| formula | space group | method | B$_0$ [GPa] |
|---|---|---|---|
| BeZnTe$_2$ | No. 156 | PBEsol | 54 |